compound & space group & functional & result \\
\hline
Y$_{3}$C$_{2}$ & C2/m, monoclinic & r2SCAN & density 4.70 g/cm³; energy above competing phases 21 meV/atom; cohesive energy 5.94 eV/atom; states at Fermi level 0.03 per eV per atom \\
Ba3CrO5 & I4/mcm & r2SCAN & formation energy -2.79 eV/atom \\